Computed values

B2GP-PLYP-D3(BJ)//ωB97X-D3(BJ) predicts that gaseous Se(NHMe)(NEtMe) (name: (ethylmethylamido)(methylamido)selenium) (remark: not checked against measurements) has a vertical IE of 8.25 eV.

HSE06 gives interstitial F in alpha-quartz GeO2 (P3121) (in the lowest form on its migration path) (remark: a rival form or path lies close; not checked against measurements) a V<sub>rel</sub> (q = +1, E<sub>F</sub> = VBM) of 7.7 Å³ and a charge-state +1 relaxation volume, Fermi level pinned to the conduction band edge of 16.7 Å³.

r2SCAN gives the V<sub>O</sub>-Ca<sub>Ga</sub> complex in monoclinic gallium oxide (most favourable atomic arrangement for each defect charge) (remark: its two charges lie on unlike sites or axes; one charge would lose its carrier to a band; not checked against measurements) a transition level ε(2+/+) measured from the VBM of -0.27 eV, a pressure coefficient of the (+2/+1) transition level relative to the valence band maximum of 25 meV/GPa and a pressure coefficient of E<sub>C</sub> − ε(+2/+1) of 20 meV/GPa.

ωB97M-V/SMD//B3LYP-D4 with 12 explicit outer waters gives the aqueous complexation reaction Mn(CH<sub>2</sub>N<sub>5</sub>)(H<sub>2</sub>O)<sub>5</sub>⁺ + CH<sub>2</sub>N<sub>5</sub>⁻ = Mn(CH<sub>2</sub>N<sub>5</sub>)<sub>2</sub>(H<sub>2</sub>O)<sub>4</sub>⁰ + H<sub>2</sub>O (ligand, in any protonation state: 5-aminotetrazolate) (remark: this method missed its lab check; the method's mean absolute error on like measurements is 2.5 log units) a log stability constant (log₁₀ K) at 25 °C of 2.2 and a standard Gibbs free energy of reaction at 25 °C of -12.6 kJ mol⁻¹.

HSE06-D3(BJ)//r2SCAN+rVV10 gives the reaction O-Ni(acac)* + H2O → O-Ni(OH)* + Hacac (co-reactant's ligand exchange; following O-H* + Ni(acac)2 → O-Ni(acac)* + Hacac; the grafted Ni is bonded to one O and one OH of the surface) on α-cristobalite SiO2(101) with 4.9 single silanols per nm² (1.63 nm² cell) (remark: r2SCAN+rVV10 missed its lab check on barriers; the saddle may be that of another motion) an E<sub>a</sub> from the adsorbed state of 1.84 eV, a saddle-point energy relative to the separated reactants of 1.05 eV, an energy barrier of the reverse surface reaction, from adsorbed products of 0.38 eV and an overall energy barrier including desorption (largest rise from any state to a later one) of 2.39 eV.

PBEsol ΔSCF on r2SCAN+rVV10 geometries gives an Al atom (in CH4Al; bonded to H and C, and to 2 Cl of the surface) of reacted AlHMe2 (split into CH4AlCl (with Cl from the slab, on Cl) and CH3 (on Si)) on 2×1-reconstructed Si(100) slab with both atoms of every dimer singly Cl-terminated (adsorbate coverage of 0.85 per nm²) (remark: its lab check passed, but had no case like this; its calibration, in a metal, may not carry over; other products may be lower) an Al 2p3/2 core-level binding energy (CLBE, from the surface's pre-adsorption vacuum level, aligned to one measured peak) of 78.70 eV.

r2SCAN gives an O atom (bonded to 2 Ga and 1 Zn; 3.59 Å from the defect) at interstitial H (charge +1; as a hydroxyl; nearest metals Ga at 2.5 Å, Ga at 2.5 Å, Ga at 2.8 Å, Zn at 3.1 Å and Zn at 3.3 Å) in amorphous Ga-Zn oxide (Ga:Zn = 5:1) (remark: such values missed their lab check; a learned potential made the glass) a ¹⁷O quadrupolar coupling constant C_Q of 5.70 MHz and an asymmetry parameter of the nuclear quadrupole interaction of 0.40.

PBEsol gives layered hexagonal (held flat) ZnO with Na on 8.33% of the cation sites and Ga on 8.33% of the cation sites (stress-free, one quasi-random Zn40Na4Ga4O48 cell) (remark: not checked against measurements) an a of 3.446 Å and a lattice constant c of 4.436 Å.